Calculated properties

According to transition-state theory on HSE06-D3(BJ)//r2SCAN+rVV10 with a ωB97M-V cluster correction, the etch step (*Ge)2(*GeH)Ge(CH3) + HCl(g) → (*Ge)2GeCl(CH3) + *GeH2 (HCl breaking the Ge-Ge dimer bond) on (2×1)-reconstructed Ge(100) surface with each dimer atom capped by a single H (1.28 nm² supercell) (remark: r2SCAN+rVV10 missed its lab check on barriers) has a log₁₀[r(1 Torr, 25 °C)/s⁻¹] for reaction from the gas phase (r per free site) of -18.8, a log₁₀[r(1 Torr, 250 °C)/s⁻¹] for reaction from the gas phase (r per free site) of -9.4, a log₁₀[r(1 Torr, 600 °C)/s⁻¹] for reaction from the gas phase (r per free site) of -4.2 and a log10 of the rate constant in s⁻¹ for passage from the adsorbed state through the TS at 25 °C of -12.1. At the transition-state theory on HSE06-D3(BJ)//r2SCAN+rVV10 level, the reaction GeH4(g) + NH2* → NH(GeH3)* + H2(g) (exchange with a surface group; the two bonds swap partners) at a surface Ga atom on otherwise hydrogen-covered GaN(0001) surface (0.75 ML H coverage, H on an adjacent Ga, 1.05 nm² surface cell) (remark: not checked against measurements; the surface rearranged as it relaxed) shows a log10 of the gas-surface reaction rate in s⁻¹ per free site at a reactant gas pressure of 1 Torr and 700 °C of 2.9, a log10 of the gas-surface reaction rate in s⁻¹ per free site at a reactant gas pressure of 1 Torr and 900 °C of 2.9, a log10 of the gas-surface reaction rate in s⁻¹ per free site at a reactant gas pressure of 1 Torr and 1100 °C of 2.9, a base-10 logarithm of the rate constant (s⁻¹) at 700 °C, with an intermediate as the initial state of 6.0, a base-10 logarithm of the rate constant (s⁻¹) at 900 °C, with an intermediate as the initial state of 7.2 and a base-10 logarithm of the rate constant (s⁻¹) at 1100 °C, with an intermediate as the initial state of 8.0. According to transition-state theory on RPBE//r2SCAN+rVV10, the etch step (*Si)3Si(CH3) + H2O(g) → (*Si)2Si(CH3)(OH) + *SiH (H2O breaking the Si-Si back bond) on H/Si(111) at a coverage of one H on every top-layer Si atom (1.15 nm² supercell) (remark: r2SCAN+rVV10 missed its lab check on barriers) has a log₁₀[r(1 Torr, 25 °C)/s⁻¹] for reaction from the gas phase (r per free site) of -38.8, a log₁₀[r(1 Torr, 250 °C)/s⁻¹] for reaction from the gas phase (r per free site) of -21.3 and a log₁₀[r(1 Torr, 600 °C)/s⁻¹] for reaction from the gas phase (r per free site) of -11.9. At the transition-state theory on RPBE//r2SCAN+rVV10 level, the reaction N-AlMe(OiPr)* + N2H4 → N-Al(OiPr)(NHNH2)* + CH4 (co-reactant's ligand exchange; following N-H* + AlMe2(OiPr) → N-AlMe(OiPr)* + CH4; the grafted Al is bonded to one N and two NH2 of the surface) on β-Si3N4(0001) with 6.0 NH2 and 6.0 NH per nm² (1.50 nm² cell) (remark: r2SCAN+rVV10 missed its lab check on barriers; a lower path may exist) shows a log10 of the pseudo-first-order rate constant (s⁻¹) for reaction of a free site with the gas at 1 Torr and 100 °C of -7.4, a log10 of the pseudo-first-order rate constant (s⁻¹) for reaction of a free site with the gas at 1 Torr and 200 °C of -5.2, a log10 of the pseudo-first-order rate constant (s⁻¹) for reaction of a free site with the gas at 1 Torr and 300 °C of -3.7 and a log10 of the pseudo-first-order rate constant (s⁻¹) for reaction of a free site with the gas at 1 Torr and 400 °C of -2.6. According to transition-state theory on HSE06-D3(BJ)//r2SCAN+rVV10, the etch step (*O)SiF3 + HCl(g) → *OH + SiClF3(g) (HCl breaking the last Si-O back bond; once the site has reacted with 2 HF) on α-quartz SiO2(10-10) with 7.6 vicinal silanols per nm² (1.31 nm² cell) (remark: r2SCAN+rVV10 missed its lab check on barriers; a higher saddle may lie on the way) has a log₁₀[r(1 Torr, 25 °C)/s⁻¹] for reaction from the gas phase (r per free site) of -16.9, a log₁₀[r(1 Torr, 250 °C)/s⁻¹] for reaction from the gas phase (r per free site) of -8.9, a log₁₀[r(1 Torr, 600 °C)/s⁻¹] for reaction from the gas phase (r per free site) of -4.5, a log10 of the rate constant in s⁻¹ for passage from the adsorbed state through the TS at 25 °C of -12.7, a log10 of the rate constant in s⁻¹ for passage from the adsorbed state through the TS at 250 °C of -2.2 and a log10 of the rate constant in s⁻¹ for passage from the adsorbed state through the TS at 600 °C of 3.4. According to transition-state theory on r2SCAN+rVV10, the etch step *Y + *OH + HCl(g) → *Y-Cl + H2O(g) (HCl turning OH into H2O; once the site has reacted with 1 HCl) on clean bixbyite Y2O3(111) surface (1.94 nm² supercell) (remark: not checked against measurements) has a log₁₀[r(1 Torr, 25 °C)/s⁻¹] for reaction from the gas phase (r per free site) of 0.4, a log₁₀[r(1 Torr, 250 °C)/s⁻¹] for reaction from the gas phase (r per free site) of 1.5, a log₁₀[r(1 Torr, 600 °C)/s⁻¹] for reaction from the gas phase (r per free site) of 2.1, a log10 of the rate constant in s⁻¹ for passage from the adsorbed state through the TS at 25 °C of 4.5, a log10 of the rate constant in s⁻¹ for passage from the adsorbed state through the TS at 250 °C of 7.7 and a log10 of the rate constant in s⁻¹ for passage from the adsorbed state through the TS at 600 °C of 9.4. At the transition-state theory on HSE06-D3(BJ)//r2SCAN+rVV10 level, the reaction O-Ta(NMe2)4* + H2O → O-Ta(NMe2)3(OH)* + HNMe2 (co-reactant's ligand exchange; following O-H* + Ta(NMe2)5 → O-Ta(NMe2)4* + HNMe2; the grafted Ta is bonded to one O and one OH of the surface) on amorphous Ta2O5 with 4.7 OH/nm² (surface cell area 1.27 nm²) (remark: r2SCAN+rVV10 missed its lab check on barriers; a barrierless path may exist; one patch of a glass that a learned potential made; the products lie above the transition state) shows a log10 of the gas-surface reaction rate in s⁻¹ per free site at a reactant gas pressure of 1 Torr and 100 °C of 2.4, a log10 of the gas-surface reaction rate in s⁻¹ per free site at a reactant gas pressure of 1 Torr and 200 °C of 2.2, a log10 of the gas-surface reaction rate in s⁻¹ per free site at a reactant gas pressure of 1 Torr and 300 °C of 2.1 and a log10 of the gas-surface reaction rate in s⁻¹ per free site at a reactant gas pressure of 1 Torr and 400 °C of 2.1. According to transition-state theory on HSE06-D3(BJ)//r2SCAN+rVV10 with a ωB97M-V cluster correction, the etch step F(g) → F (on the site's own C), with the surface's C-C parted (the first reaction of F• near the C-C back bond of (*C)2(*CF)CF) on diamond(100)-(2×1) surface whose dimer atoms each carry one F (surface unit cell of 1.01 nm²) (remark: r2SCAN+rVV10 missed its lab check on barriers; another bond may react more easily; semilocal DFT tends to lower or remove radicals' barriers) has a log10 of the rate of passing over the activation barrier in s⁻¹ per available site, gas reactant at 1 Torr, 25 °C of -44.8, a log10 of the rate of passing over the activation barrier in s⁻¹ per available site, gas reactant at 1 Torr, 250 °C of -24.0 and a log10 of the rate of passing over the activation barrier in s⁻¹ per available site, gas reactant at 1 Torr, 600 °C of -12.9.